Computed values

DFT-PBEsol predicts that ordered Sn0.5Ge0.25Si0.25O2 [Cmmm, orthorhombic] has a directionally averaged hole effective mass (harmonic mean) of 1.411 m₀.
DFT-PBE gives 1T-CrSe2 a magnetic moment of 0.74 μB/atom.
DFT-HSE06 gives a two-dimensional crystal of GeSSe (in-plane uniaxial ε = -1.2%, ⊥ shortest lattice translation) (remark: doubtful) a VBM depth below vacuum of 6.05 eV.
DFT (LDA) gives WZr2HfF12 [R-3m, rhombohedral] (uniaxially strained by +1.5% along [1-100]) a lattice parameter c of 23.78 Å, a density of 4.889 g/cm^3, a mean NN distance of 2.017 Å, a distance from tungsten to the closest atom in its first coordination shell of 2.017 Å, a longest W–neighbour distance in the first coordination sphere of 2.022 Å and a mean strain normal to the load axis of -0.802 %.
PET-OMat-S (machine-learned potential) gives ordered Sn0.5Ge0.5O2 [Cmmm, orthorhombic] (uniaxially strained by -1.2% along [010]) (remark: without LO-TO splitting) a highest phonon wavenumber at q = 0 (without LO–TO splitting) of 754 cm-1.
DFT-PBEsol gives MoVN2 [P-6m2, hexagonal] (biaxially strained by -1% in the (0001) plane) a strain perpendicular to the (0001) plane of 0.511 %.
MACE-MPA-0 (machine-learned potential) predicts that NiTiZr2Si4 [Pm, monoclinic] (biaxially strained by -1.5% in the (100) plane) has a strain-induced change in total energy of 4.282 meV atom⁻¹ and an average of the two in-plane principal stresses (tension taken as positive) of -3.318 GPa.
GFN1-xTB (tight binding) predicts that ordered Si0.5Ge0.25Sn0.25 [P-4m2, tetragonal] (uniaxially strained by -2% along [001]) has a strain-induced change in total energy of 1.641 meV atom⁻¹ and a tension-positive uniaxial stress of -1.055 GPa.
TPSS predicts that PtCoMn2 [P4/mmm, tetragonal] has a formation energy from the elements of -0.21 eV/atom.
DFT-PBE predicts that Co5Ir3Si8 [Cm, monoclinic] has a formation energy from the elements of -0.58 eV/atom.
DFT-PBE gives ordered Ga0.6Al0.4As [Imm2, orthorhombic] an effective mass of electrons of 0.07 m₀.
DFT (LDA) predicts that ordered In0.5Ga0.5Se [R3m, rhombohedral] (at a pressure of 6 GPa) has a volume per atom of 22.7 Å3/atom.